## AlN (aluminium nitride) (#186), wurtzite phase, tensile loading in the [0001] direction under 8 GPa constant confining pressure, remaining stresses relaxed, stress and strain measured from the hydrostatically compressed state
r²SCAN results
shortest Al–N bond length at peak stress among bonds present in the unstrained crystal: 1.88 Å
longest Al-N distance at maximum stress among pairs that are neighbours in the undeformed lattice: 2.18 Å